Compound	Space group	System	Method	Result
cubic Cu3BiS4	P-43m	-	PBEsol	lowest q = 0 optical phonon frequency ν_opt (minus sign if imaginary) 51.91 cm-1
KSnH	Ama2	-3% biaxial strain in the (001) plane	PBEsol	lowest q = 0 optical phonon frequency ν_opt (minus sign if imaginary) -36.58 cm-1
SrAg5	P6/mmm	-3% biaxial strain in the (11-20) plane	r2SCAN	lowest q = 0 optical phonon frequency ν_opt (minus sign if imaginary) 53.01 cm-1
cubic MgRhCuSn	F-43m	-	r2SCAN	lowest q = 0 optical phonon frequency ν_opt (minus sign if imaginary) 103.1 cm-1
HfPt2B2	I4/mmm	-	MACE-MPA-0 (machine-learned potential)	lowest q = 0 optical phonon frequency ν_opt (minus sign if imaginary) 36.60 cm-1
SnGe6C	P3m1	+0.75% uniaxial strain along [0001]	r2SCAN	lowest q = 0 optical phonon frequency ν_opt (minus sign if imaginary) 45.70 cm-1
orthorhombic InAl2As3	Imm2	-3.6% biaxial strain in the (001) plane	PBEsol	lowest q = 0 optical phonon frequency ν_opt (minus sign if imaginary) 56.14 cm-1; directionally averaged lattice thermal conductivity κL at room temperature 17.69 W m-1 K-1; isotopically pure lattice thermal conductivity κ_pure at room temperature, averaged over x, y and z 17.71 W m-1 K-1
hexagonal gallium monosulfide	-	+3.38% shear strain between [1-100] and [11-20]	PET-OMat-S+D3(BJ) (machine-learned potential)	lowest q = 0 optical phonon frequency ν_opt (minus sign if imaginary) 24.26 cm-1
trigonal CaMn2P2	P-3m1	+0.75% uniaxial strain along [0001]	r2SCAN	lowest q = 0 optical phonon frequency ν_opt (minus sign if imaginary) 133.7 cm-1
perovskite potassium trifluorozincate	Pm-3m	-	PBEsol	lowest q = 0 optical phonon frequency ν_opt (minus sign if imaginary) 119.5 cm-1
1T-hafnium(IV) selenide	P-3m1	-0.8% uniaxial strain along [11-20]	r²SCAN+D3(BJ)	lowest q = 0 optical phonon frequency ν_opt (minus sign if imaginary) 105.5 cm-1
monoclinic CaCu2Sn2	C2/m	-1.5% uniaxial strain along [001], other dimensions held	MACE-MPA-0 (machine-learned potential)	lowest q = 0 optical phonon frequency ν_opt (minus sign if imaginary) 81.06 cm-1
NbV2SiC4	P3m1	-	PBEsol	lowest q = 0 optical phonon frequency ν_opt (minus sign if imaginary) 84.43 cm-1
orthorhombic LaRu2RhB2	Cmmm	-	PBEsol	lowest q = 0 optical phonon frequency ν_opt (minus sign if imaginary) 74.10 cm-1; electron-phonon coupling constant λ 0.492; electron mean free path at room temperature 5.367 nm
rhombohedral Zr2GaN	R-3m	-	PET-OMat-S (machine-learned potential)	lowest q = 0 optical phonon frequency ν_opt (minus sign if imaginary) 118.0 cm-1
monoclinic Ca2Sn3Al	Cm	-	PBEsol	lowest q = 0 optical phonon frequency ν_opt (minus sign if imaginary) 60.43 cm-1